Computed values

| Compound | Space group | Functional | Theoretical smallest valence-to-conduction band gap at the same k-point [eV] |
|---|---|---|---|
| Cs2PbTe2 | Ibam | HSE06 | 2.112 |